Crystal & Symmetry & Functional & Remark & Result \\
\hline
Ga$_{2}$AlAs$_{3}$ & I-4m2 & PET-MAD-S 1.6 (machine-learned potential) & - & mean lattice thermal conductivity at 300 K 32.78 W/(m K); lattice thermal conductivity across the c axis at 300 K 36.25 W/(m K); lattice thermal conductivity along the c axis at 300 K 25.83 W/(m K); mean lattice thermal conductivity at 300 K with a single isotope of each element 33.35 W/(m K) \\
γ-MgAgSb & - & GGA-PBEsol & without LO-TO splitting & highest zone-center phonon frequency 180 cm-1 \\
Hf$_{2}$NbCN$_{2}$ & P-3m1 & GGA-PBEsol & - & bulk modulus 287 GPa \\
Zr$_{2}$N$_{2}$S & P-3m1 & GGA-PBEsol & - & mean electron effective mass 0.42 m_e \\